Mo at the coincidence interface of Rh(111) with Ta-terminated WC-type TaN(0001), one solute atom per 1.00 nm², matched at 16:13 surface cells, rotated by 13.9°, TaN strained by 1.5% and 1.5% by r2SCAN meta-GGA (remark: not checked against measurements; an idealized interface, with no sites tried inside the TaN) → lowest segregation energy, referenced to a substitutional site in bulk Rh (negative values favour segregation) 0.19 eV
indium at the coincidence-lattice interface of rhodium (111) with the titanium-terminated (111) face of TiN, one impurity atom per 1.00 nm², near-coincidence match of 16:13 surface cells, in-plane rotation 13.9°, misfit accommodated by straining TiN -0.4% and -0.4% by r2SCAN meta-GGA (remark: not checked against measurements; an idealized interface, with no sites tried inside the TiN) → lowest segregation energy, referenced to a substitutional site in bulk Rh (negative values favour segregation) -0.26 eV
Ru at the Rh(111)/3C-SiC(111) coincidence interface with Si-terminated SiC, one impurity atom per 0.75 nm², near-coincidence match of 4:3 surface cells, in-plane rotation 30°, misfit accommodated by straining SiC 0.7% and 0.7% by DFT (PBEsol) (remark: not checked against measurements; an idealized interface, with no sites tried inside the SiC) → lowest segregation energy, referenced to a substitutional site in bulk Rh (negative values favour segregation) 0.00 eV
Cu-doped Rh(111)/bilayer graphene coincidence interface, area per solute 0.81 nm², commensurate at 13:16 surface cells, twist angle of 13.9°, in-plane strains of -1.6% and -1.6% in the graphene by RPBE+D4 (remark: not checked against measurements; an idealized interface, with no sites tried inside the graphene; its dispersion energy is unsure; its electronic state is unsure) → lowest segregation energy, referenced to a substitutional site in bulk Rh (negative values favour segregation) -0.46 eV
Nb at the Rh(111)/β-Si3N4(0001) coincidence interface, on the most open Rh position, 1 solute per 1.56 nm², 25:3 surface-cell ratio, 30° in-plane rotation, Si3N4 under 2% and 2% strain by r2SCAN meta-GGA (remark: not checked against measurements; an idealized interface, with no sites tried inside the Si3N4; the solute relaxes over 1 Å off that site) → segregation energy ΔE_seg from a bulk Rh substitutional site (negative if bound) 0.09 eV
manganese at the coincidence-lattice interface between the (111) face of Rh and the (0001) face of Ti, A = 1.00 nm² per solute, coincidence lattice of 16:13 surface meshes, azimuthal rotation 13.9°, Ti strained by 1.6% and 1.6% by r2SCAN meta-GGA (remark: not checked against measurements; an idealized interface, with no sites tried inside the Ti) → lowest segregation energy, referenced to a substitutional site in bulk Rh (negative values favour segregation) -0.04 eV
Sn solute atom in the Σ9 (221)/[1-10] symmetric tilt GB of face-centred cubic Rh, Rh substitutional site, 1.7 Å off the boundary plane, 1 solute/0.87 nm² by r2SCAN meta-GGA (remark: this method missed its lab check) → segregation energy ΔE_seg from a bulk Rh substitutional site (negative if bound) -0.25 eV
Pd at the Rh(111)/α-Al2O3(0001) coincidence interface with Al-terminated α-Al2O3, one impurity atom per 0.75 nm², near-coincidence match of 3:1 surface cells, in-plane rotation 30°, misfit accommodated by straining Al2O3 -2.2% and -2.2% by r2SCAN meta-GGA (remark: not checked against measurements; an idealized interface, with no sites tried inside the Al2O3; the cell's two interfaces act on each other across the thin layer; the host has moments that may be an artifact) → lowest segregation energy, referenced to a substitutional site in bulk Rh (negative values favour segregation) -0.19 eV